DFT results

aqueous [Cd(C3H2O4)(OH)(H2O)3]⁻, distorted trigonal bipyramidal, singlet, ligand bound by 1 carboxyl O; ligand, in any protonation state: malonate
functional: B3LYP-D4/C-PCM with no outer waters
O-H bond distance (most positive H): 0.969 Å
vibrational ZPE: 366.1 kJ mol⁻¹
coordination number of Cd: 5

[CeBr(H2O)8]3+ in water, tricapped trigonal prismatic, singlet
functional: B3LYP-D4/C-PCM with no outer waters
O-H bond distance (most positive H): 0.972 Å
vibrational ZPE: 511.7 kJ mol⁻¹
coordination number of Ce: 9

aqueous-phase [Hg(C2H8N2)(OH)(H2O)]+, distorted seesaw, singlet, ligand bound by 2 amine N; ligand, in any protonation state: ethylenediamine
functional: B3LYP-D4/C-PCM with no outer waters
O-H bond distance (most positive H): 0.970 Å
vibrational ZPE: 393.4 kJ mol⁻¹
coordination number of Hg: 4

[MoO(C2H4NO2)(OH)2(H2O)]⁰(aq), distorted octahedral, doublet, ligand bound by 1 amine N and 1 carboxyl O; ligand, in any protonation state: glycinate
functional: B3LYP-D4/C-PCM with no outer waters
O-H bond distance (most positive H): 0.973 Å
vibrational ZPE: 329.6 kJ mol⁻¹
coordination number of Mo: 6

[Bi(C2H8N2)2(H2O)4]3+ in water, distorted dodecahedral, singlet, ligand bound by 4 amine N; ligand, in any protonation state: ethylenediamine
functional: B3LYP-D4/C-PCM with no outer waters
O-H bond distance (most positive H): 0.971 Å
vibrational ZPE: 855.4 kJ mol⁻¹
coordination number of Bi: 8

[Zr(H2PO4)2(H2O)6]²⁺ complex in water, square antiprismatic, singlet, ligand bound by 2 phosphoryl O, protonated at phosphoryl O ×4; ligand, in any protonation state: phosphate
functional: B3LYP-D4/C-PCM with no outer waters
O-H bond distance (most positive H): 0.974 Å
vibrational ZPE: 600.4 kJ mol⁻¹
coordination number of Zr: 8

[GeOCl(OH)]2− in water, trigonal pyramidal, S = 0
functional: B3LYP-D4/C-PCM with no outer waters
O-H bond distance (most positive H): 0.970 Å
vibrational ZPE: 39.6 kJ mol⁻¹
coordination number of Ge: 3

[Te(H2PO4)(OH)3]⁰(aq), seesaw, singlet, ligand bound by 1 phosphoryl O, protonated at phosphoryl O ×2; ligand, in any protonation state: phosphate
functional: B3LYP-D4/C-PCM with no outer waters
O-H bond distance (most positive H): 0.976 Å
vibrational ZPE: 209.4 kJ mol⁻¹
coordination number of Te: 4